[HSE06] indium niobate in I-4m2: ΔHf = -2.3 eV/atom
[r2SCAN] CaScCu2Al2 in P-3m1: ΔHf = -0.4 eV/atom
[r2SCAN+SOC] V4As2CN in P-3m1: calculated band gap = 0.0 eV
[SCAN+rVV10] BiSeO in I4/mmm, +2% uniaxial strain along [001]: E_strain = 2.297 meV per atom, uniaxial normal stress (compression negative) = 1.939 GPa